* gaseous RuF2Cl⁺, quintet, cation of: chlorodifluororuthenium: r²SCAN-D4//ωB97X-D3(BJ) (remark: the singlet is spin-contaminated, so the true gap may differ much; a ground state's spin is unsure) ΔE(quintet → singlet) excluding zero-point energy 0.50 eV
* gaseous Mo(iPrCp)H2⁻, quintet, anion of: dihydrido(isopropylcyclopentadienyl)molybdenum: ωB97M-V//ωB97X-D3(BJ) (remark: the singlet is spin-contaminated, so the true gap may differ much; a ground state's spin is unsure) ΔE(quintet → singlet) excluding zero-point energy 0.30 eV
* gaseous Mo(O)H⁻, quintet, anion of: hydridooxomolybdenum: ωB97M-V//ωB97X-D3(BJ) (remark: the singlet is spin-contaminated, so the true gap may differ much; a ground state's spin is unsure) ΔE(quintet → singlet) excluding zero-point energy 0.37 eV
* gaseous RuMeCl, name: chloro(methyl)ruthenium: r²SCAN-D4//ωB97X-D3(BJ) (remark: the singlet is spin-contaminated, so the true gap may differ much; a ground state's spin is unsure) ΔE(quintet → singlet) excluding zero-point energy 0.52 eV
* gaseous Mo(PMe3)2, name: bis(trimethylphosphine)molybdenum: PBE0-D3(BJ)//ωB97X-D3(BJ) (remark: the singlet is spin-contaminated, so the true gap may differ much) ΔE(quintet → singlet) excluding zero-point energy 0.47 eV
* gaseous Ru(dmae)⁻, quintet, anion of: (2-dimethylaminoethoxo)ruthenium: ωB97M-V//ωB97X-D3(BJ) (remark: the singlet is spin-contaminated, so the true gap may differ much) ΔE(quintet → singlet) excluding zero-point energy 0.33 eV
* gaseous MoSCl⁻, quintet, anion of: chlorosulfidomolybdenum: r²SCAN-D4//ωB97X-D3(BJ) (remark: the singlet is spin-contaminated, so the true gap may differ much) ΔE(quintet → singlet) excluding zero-point energy 0.70 eV
* gaseous IrO⁺, quintet, cation of: iridium monoxide: PBE0-D3(BJ)//ωB97X-D3(BJ) (remark: the singlet is spin-contaminated, so the true gap may differ much) ΔE(quintet → singlet) excluding zero-point energy 0.55 eV
* gaseous RhCl2⁺, quintet, cation of: rhodium dichloride: ωB97M-V//ωB97X-D3(BJ) (remark: the singlet is spin-contaminated, so the true gap may differ much; a ground state's spin is unsure) ΔE(quintet → singlet) excluding zero-point energy 0.18 eV